Simulation summary

Calculations on AgCs3Te2 (#166) with r²SCAN+rVV10 yield a net magnetic moment μ of 0.00 μB/atom.

With DFT-HSE06, we obtain for VNbCrO6 (#7) a net magnetic moment μ of 0.44 μB/atom.

Calculations on VNaCsSe3 (#63) with r²SCAN+rVV10 (remark: the magnetic order is undecided) yield a net magnetic moment μ of 0.17 μB/atom.

Calculations on MnCdCl4 (#43) with r²SCAN+U yield a net magnetic moment μ of 0.00 μB/atom.

Calculations on Mn2TeO6 (#18) with r²SCAN+U yield a net magnetic moment μ of 0.89 μB/atom.

With r²SCAN+D4, we obtain for Bi11Sb (#6) a net magnetic moment μ of 0.00 μB/atom.

With DFT-r2SCAN, we obtain for TlTeF5 (#1) a net magnetic moment μ of 0.00 μB/atom.

Calculations on TiCl3 (Pnnm) with DFT-PBE yield a net magnetic moment μ of 0.25 μB/atom.

Calculations on Mn2CdO8 (#164) with r²SCAN+rVV10 yield a net magnetic moment μ of 0.00 μB/atom.

Calculations on Fe3Co5Si6 (P-1) with DFT-r2SCAN yield a net magnetic moment μ of 0.64 μB/atom.

With DFT-r2SCAN, we obtain for GaPdCsSe3 (#63) a net magnetic moment μ of 0.00 μB/atom.

With DFT-r2SCAN, we obtain for AlBaSi5O2N7 (#1) a net magnetic moment μ of 0.00 μB/atom.